Simulation summary

Sc4CoNi2 (I4/mmm), spin-unpolarized; r2SCAN; mass per unit volume: 5.00 g/cc; E_coh per atom: 4.62 eV/atom; electronic density of states at the Fermi level N(EF): 0.785 per eV per atom
Zn3MnS4 (I-42m); derived from Berry phases under strain for piezoelectricity (r²SCAN+rVV10, with HSE06's ε∞); sensor FOM (clamped thin film): 2.5 GV/m
CsErO2 (P6_3/mmc); full matrix elements in PBEsol, on HSE06's bands; μh from full matrix elements: 9.7 cm²/(V s)
CrTa2O6 (P2_1/c); r²SCAN+U; incompressibility: 170 GPa
BaMnBiF (P4/nmm); r2SCAN; E_form: -1.96 eV/atom
orthorhombic perovskite samarium scandate; Boltzmann equation in r²SCAN; r2SCAN BTE coherent share of κ_lat at 300 K: 9.57 %; κL,max/κL,min at 300 K (r2SCAN, BTE): 1.20; smallest principal value of the lattice thermal conductivity tensor at 300 K from the Boltzmann transport equation with r²SCAN: 4.12 W/(m K); ⟨Γ/ω⟩ (phonon BTE, r2SCAN, 300 K): 2.64 %; orientationally averaged κ_lat at 300 K from r2SCAN: 4.53 W/(m K)
Sb(N3)Cl4 (P21/c); DD-r²SCANH with spin-orbit coupling; computed band-gap energy: 4.74 eV
La10Bi8O27 (P1); r2SCAN; clamped-ion permittivity ε∞ computed with the r2SCAN functional: 4.53
U3Ni3Sn4 (I-43d); Meep, on r²SCAN; polarization extinction ratio (PER) of the wire grid at 365 nm: 33.1 dB; WGP transmittance at 365 nm: 64 %
chalcopyrite CuBSe2; an optimally tuned hybrid (PBE-based, with a spin-orbit correction); excess of the minimum direct energy gap over Eg as predicted by the optimally tuned hybrid: 0.00 eV
Ba2BiSbO6 (11-20) surface (R-3); r2SCAN (remark: may be polar); surface energy σ: 1.34 J/m²
chalcopyrite BeSnP2, temperature: 300; r²SCAN+rVV10; lattice thermal conductivity along the c axis at 300 K (BTE, r2SCAN): 32.55 W/(m K)
MnCu8 (I4/mmm); r2SCAN; volume per atom: 11.8 Å³/atom
Ba2Cu3Sn5 (321) surface (Ibam); r2SCAN; electron work function: 3.61 eV
BiZn2VO6 (Pnma); r2SCAN (remark: without LO-TO splitting); highest-frequency Γ mode without LO–TO splitting: 950 1/cm
Ca2Sn3O8 (C2/m); BSE on r²SCAN; O K-edge linear dichroism: 1.92 Mb; redshift of the first oxygen K-edge peak from the conduction band onset by the Bethe-Salpeter equation: -0.3 eV
B20 MnSi (P213); optB86b-vdW; E_form: -0.46 eV/atom [observed: formation enthalpy -58.8 kJ/mol (298 K)]
Sc2SnO (210) surface (Pnma); r2SCAN; electron work function: 3.70 eV
Nb6RhPd (Pm-3), (111) surface; r2SCAN; electron work function: 3.79 eV
TlThF5 (P2_1/c); r²SCAN+rVV10; mass per unit volume: 7.91 g/cc; decomposition energy (negative if stable): -8 meV per atom; E_coh per atom: 5.67 eV/atom
CuInTeS (I212121), (001) surface; r²SCAN+rVV10; surface energy σ: 0.57 J/m²
Ca4Ag2O7 (P2_1/c); Boltzmann equation in r²SCAN+U; average phonon linewidth-to-frequency ratio at 300 K from the Boltzmann transport equation with r2SCAN+U: 21.61 %
Th2Cu2Sn (P4/mbm); r²SCAN+rVV10; spectral bandwidth of optical hyperbolicity: 0.00 eV; CIELAB chroma C*ab: 6; L* value: 82.8; red–green coordinate a*: 1; b* value: 6; minimum plasma energy over polarizations: 3.23 eV
Cu2InBSe4 (I-42m); r²SCANh; total magnetic moment per atom: 0.00 μB/atom
CoV2Se4 (C2/m); r2SCAN (remark: the magnetic order is undecided); maximum on-site magnetic moment: 2.27 μB; spontaneous magnetization: 0.00 T; magnetic energy difference ΔE = E_other − EFM (lowest-energy other order): -11 meV per magnetic atom
Ca3CoIrO6 (R-3c); r2SCAN; maximum on-site magnetic moment: 2.63 μB; spontaneous magnetization: 0.00 T
rock salt calcium oxide; r²SCAN+rVV10; E_form: -3.28 eV/atom [observed: formation enthalpy -635.1 kJ/mol (cubic, 298 K)]
Ba3La4O9 (R3); r²SCAN0; computed band-gap energy: 5.30 eV
Ba2UN3 (C2/c), gap: HSE06, wavelength: 193, period: 100, width: 30, height: 150; Meep, on r²SCAN; polarization extinction ratio (PER) of the wire grid at 193 nm: 41.4 dB; WGP transmittance at 193 nm: 28 %
Sc5GeS5 (C2/m); r2SCAN; mass per unit volume: 3.48 g/cc; decomposition energy (negative if stable): 6 meV per atom; E_coh per atom: 5.50 eV/atom; electronic density of states at the Fermi level N(EF): 0.21 per eV per atom
Ba2VO4 (P2_1/c); r²SCAN+U, from the elastic constants; vL (polycrystal): 4.60 km s⁻¹; shear-wave speed in the polycrystal: 2.48 km s⁻¹; Debye temperature (TD) derived from the elastic tensor: 316 K
V5Ge3 (I4/mcm); r2SCAN; current spin polarization (I_maj − I_min)/(I_maj + I_min): 0.00 %; minimum directional plasma frequency: 0.93 eV; largest plasma energy ħω_p along any direction: 1.22 eV; bulk resistivity times mean free path, ρ0λ: 72.2 10⁻¹⁶ Ω m²; best-axis resistivity scaling figure of merit ρ0 × λ: 63.2 10⁻¹⁶ Ω m²; ρλ along the worst axis: 101.1 10⁻¹⁶ Ω m²